Ca3UHf2N6 (C2/m, No. 12)
functional: hybrid DFT (HSE06)
calculated band gap: 0.00 eV

Rb3Na2GaF9 (P-3m1, No. 164)
functional: DFT (r2SCAN)
states at the Fermi level: 0.26 per eV per atom

La2Ir4Sb3As (P-4m2, No. 115)
functional: DFT (r2SCAN)
permittivity at 633 nm (ε1): 4.4
permittivity at 633 nm (ε2): 17

FrBi5S8 (C2/m, No. 12)
functional: r2SCAN+rVV10
volume: 28.8 Å³ per atom

CaTaRh (P4/nmm, No. 129)
functional: DFT (r2SCAN)
volume: 23.3 Å³ per atom

C2H7N4O5PZn (P21/c, No. 14)
functional: r2SCAN+rVV10
elastic constant (C46): 4.7 GPa

Ti2V2Al (I4/mmm, No. 139)
functional: DFT (r2SCAN)
mean Bader basin volume (Ti): 12.7 Å³
mean Bader basin volume (V): 15.6 Å³
mean Bader basin volume (Al): 20.4 Å³

AgCuInF6 (C2/c, No. 15)
functional: r2SCAN+U
volume: 14.6 Å³ per atom

CuFe2Cl6 (Cc, No. 9)
functional: hybrid DFT (HSE06)
calculated band gap: 1.35 eV

LaCuAu3 (Cmcm, No. 63)
functional: DFT (r2SCAN)
mean Bader basin volume (La): 22.0 Å³
mean Bader basin volume (Cu): 13.2 Å³
mean Bader basin volume (Au): 23.2 Å³

Y4SnCSb (Cmcm, No. 63)
functional: DFT (r2SCAN)
permittivity at 633 nm (ε1): 8.5
permittivity at 633 nm (ε2): 12

Sc8FeAg2 (C2/m, No. 12)
functional: DFT (r2SCAN)
nearest neighbours (Sc–Fe): 2.61 Å
nearest neighbours (Sc–Ag): 2.71 Å

LaAg2Sn2 (P21/m, No. 11)
functional: DFT (r2SCAN)
states at Fermi level with spin-orbit coupling: 0.41 per eV per atom

BaSrCeCrO6 (P1)
functional: r2SCAN+U
energy above hull: 77 meV/atom
density: 6.07 g/cm³

Ca2NiAtO6 (P21/c, No. 14)
functional: r2SCAN+U
resistivity times mean free path along worst axis: 752 ×10⁻¹⁶ Ω m²
spin polarisation of current: 48 %

Sr2AgGa2 (C2/m)
functional: DFT (r2SCAN)
wavelength (dip in reflectance): 400 nm
reflectance (dip in reflectance): 38 %